Crystal & Space group & System & Method & Remark & Result \\
\hline
pristine α-Al$_{2}$O$_{3}$(1$\bar{1}$02) & - & ordered monolayer of the amine C6H7N (R-NH2 → RNH2*, R = phenyl), 2.74 molecules per nm², 2 per cell & optB88-vdW on rev-vdW-DF2 geometries & this kind of calculation missed its lab check; such changes were mostly too negative & WF shift vs. uncoated substrate (flat-band vacuum-level step) -1.54 eV \\
copper (Cu) & Fm$\bar{3}$m & (111) cleavage with In replacing Cu atoms at the fracture plane, 18.09 In per nm² or 1 per primitive cell of the plane, neutral cell, cut between atomic planes 2.06 Å apart & DFT (r2SCAN) & this method missed its lab check & E$_{seg}$ per In atom (bulk → relaxed cleavage surface, negative values weaken cohesion) -0.68 eV; relative change in relaxed W$_{sep}$ vs. the pure crystal -62.9 % \\
Si–N bond rupture upon HF attack on the silicon nitride model compound Si(NH$_{2}$)$_{2}$(OH)-NHSiH$_{3}$ in aqueous media & - & 4 further explicit waters, etchant at 1 mol/L, associative path & ωB97M-V/SMD//B3LYP-D4 & this method missed its lab check & electronic energy change from the isolated reactants to intermediate 3 (adduct) -86.4 kJ/mol; electronic energy change from the isolated reactants to the fourth TS (cleavage of the silicon–nitrogen bond) -67.5 kJ/mol; E$_{el}$(product complex) − E$_{el}$(separated reactants) -142.6 kJ/mol \\
4H-silicon carbide & - & complex formed by B incorporated on the C sublattice and Mg incorporated on the Si sublattice, 4H polytype, charge 0, spin 1/2, on the hexagonal site of Si and the quasi-cubic site of C, about C1 symmetry, nucleus: C with 4 Si at 1.88 to 1.89 Å, 2.9 Å from the atom with the most spin & PBEsol on HSE06 geometries & this charge is never the stable one & isotropic ¹³C hyperfine coupling constant 7.12 MHz; dipolar part of the ¹³C hyperfine interaction, (A∥ − A$_{iso}$)/2 5.48 MHz; atomic spin population (Voronoi partitioning) 0.050 electrons \\
hydroxyl-covered monoclinic HfO$_{2}$($\bar{1}$11) with OH densities of 2.3 nm⁻² (terminal) and 2.3 nm⁻² (bridging) & - & C atom (in C4H12GaN2; bonded to 3 H and N; one of 4 alike) of the adsorbed product of the step O-H* + Ga(NMe2)3 → O-Ga(NMe2)2* + HNMe2, coverage 0.76 per nm² & HSE06 ΔSCF on r²SCAN+rVV10 geometries & its lab check passed, but had no case like this; the product may have lower forms & BE(C 1s) relative to E$_{vac}$ of the surface prior to adsorption (single-line experimental calibration) 290.54 eV \\
O-vacancy defect near the interface of an amorphous La$_{2}$O$_{3}$ film on amorphous SiO$_{2}$ & - & 4.6 Å into the amorphous SiO2 from interface 2, at a site bonded to 2 Si & hybrid DFT (HSE06) & one site in one model; shallow levels aren't counted; the defect moves or rebonds away from this site & thermodynamically stable charge state with E$_{F}$ at the valence band maximum of amorphous La$_{2}$O$_{3}$ 2 e; most stable charge state when E$_{F}$ lies at the CBM of a-La$_{2}$O$_{3}$ -2 e \\
elementary step *WOF$_{4}$ + *Si(CH$_{3}$)$_{3}$ → *WOF$_{3}$ + *SiF(CH$_{3}$)$_{3}$ on the W(110) surface & - & - & optB88-vdW//rev-vdW-DF2 & the same calculation in rev-vdW-DF2 missed its lab check; the path may rise further; a lower minimum lies just before the saddle; only an estimate, as no saddle converged; further bonds break past the saddle & activation barrier with respect to the separately adsorbed reactants 1.12 eV \\
gas-phase ligand exchange between HfF$_{4}$ and In(CH$_{3}$)$_{3}$ to form Hf(CH$_{3}$)F$_{3}$ and In(CH$_{3}$)$_{2}$F & - & - & ωB97M-V//ωB97X-D3(BJ) & not checked against measurements & enthalpy of reaction at 298 K 93.1 kJ/mol; ΔG$_{rxn}$ (100 °C, 1 bar) 89.4 kJ/mol; ΔG$_{rxn}$ (200 °C, 1 bar) 88.2 kJ/mol; ΔG$_{rxn}$ (300 °C, 1 bar) 86.9 kJ/mol; ΔG$_{rxn}$ (400 °C, 1 bar) 85.6 kJ/mol \\
amorphous In-Ga-Zn oxide (In:Ga:Zn = 2:1:1) & - & nearest metal to an H on metal at an O vacancy holding one H (charge -1; with two electrons trapped on metals) & DFT (r2SCAN) & such values missed their lab check, which had only other elements; a learned potential made the glass; most sites may ionize in a larger cell; some sites include a lasting rearrangement of the glass; most sites are probably less stable than at charge +1 & unsigned ¹¹⁵In QCC (C_Q), avg. of 10 In sites 290 MHz; ¹¹⁵In quadrupole coupling e²qQ/h (C_Q), smallest magnitude among 10 sites occupied by In 155 MHz; upper end of the range of ¹¹⁵In C_Q magnitudes at 10 indium sites 420 MHz; spread (1 s.d.) in the absolute value of the nuclear quadrupole coupling constant C_Q of ¹¹⁵In among 10 sites where the atom is indium 102 MHz; average absolute quadrupolar coupling constant C_Q of In-115, 6 sites bonded to 4 O and 1 H 313 MHz; average absolute quadrupolar coupling constant C_Q of In-115, 4 sites bonded to 5 O and 1 H 256 MHz \\
bixbyite indium(III) oxide & - & complex formed by N incorporated on the O sublattice and interstitial H, net spin 1 μB at charge +3 and 0 μB at charge +2, in a metastable form at charge +3 & DD-r²SCAN & it has rearranged away from the named sites; one charge is never the lowest (negative U); the pair isn't bound at some charges; such values missed their lab check & vertical photoluminescence energy for electron capture at charge +3 0.99 eV \\
individual Ni atom on the (110) surface of Ag & - & - & transition-state theory on r²SCAN+rVV10 & this method missed its lab check on barriers; the adatom is metastable, as it's lower once it enters or rearranges the surface; the prefactor is assumed, and may be tenfold off & per-path rate constant for adatom exchange with a surface atom at 25 °C 6.6e+07 s⁻¹; per-path rate constant for adatom exchange with a surface atom at 100 °C 5.5e+08 s⁻¹; per-path rate constant for adatom exchange with a surface atom at 250 °C 6.1e+09 s⁻¹; per-path rate constant for adatom exchange with a surface atom at 400 °C 2.3e+10 s⁻¹ \\
Al3Ir & P63/mmc & - & RPBE on rescaled r²SCAN geometries & not checked against measurements & area-normalized bulk ballistic conductance G$_{bal}$/A along [1$\bar{2}$10] at 300 K 0.259 ×10¹⁵ S/m² \\
monoclinic zirconium dioxide & - & complex formed by Mg incorporated on the Zr sublattice and Ta incorporated on the Zr sublattice, charge 0, spin 1/2, about C1 symmetry, nucleus: O with 3 Zr at 2.03 to 2.18 Å, 2.92 Å from the atom with the most spin & r²SCAN on HSE06 geometries & this charge is never the stable one & electric quadrupole interaction constant eQV_zz/h of O-17 -0.94 MHz; atomic spin population (Voronoi partitioning) 0.032 electrons \\
orthorhombic (Pca2_1) Hf$_{0.5}$Zr$_{0.5}$O$_{2}$(001) ferroelectric capacitor with Mo(110) electrodes at zero bias & - & 8 cation planes thick, ordered alloy, bcc Mo strained to fit the film, single domain, polarization counted from cubic fluorite, with Sn in place of all the outermost cations at its top interface & r²SCAN+rVV10 & not checked against measurements; an interface reacted; such voltages were far off in lab checks, mostly with the wrong sign & built-in potential at zero displacement field (top minus bottom electron barrier) 0.53 V \\
bare Si$_{0.5}$Ge$_{0.5}$(100)-p(2×2) with asymmetric dimers & - & one impact of a neutral 5 eV H atom, incident along the normal, aimed at a point 0.1 Å from the highest Si atom, on a line that passes 0.10 Å from Si 0.9 Å below the top and 1.97 Å from Ge 3.1 Å below the top, slab at 0 K, depths below the host's highest atom, negative above it & r²SCAN molecular dynamics & one trajectory, not a mean & projectile depth after 11 fs -1.06 Å; projectile depth after 13 fs -1.65 Å \\
otherwise H-covered Si(110) & - & band of the bend of SiH bonded to Ge and two Si (2 modes per cell) beside the reacting site before the step SiHCl3(g) → SiHCl2* + Cl* (at two bonded surface atoms (bare Ge and bare Ge)), 1.3 nm² cell & r²SCAN+rVV10 & not checked against measurements & infrared band strength per cell for out-of-plane polarisation 1.0 km/mol \\